Q: What does PBEsol+DMFT give for ScHfV2P2 (space group #107)?
A: The theoretical E_g is 0.00 eV.